Co1 Cu1 Fe2 [Pmmm] by LDA (remark: doubtful) → magnetic moment 1.46 μB per atom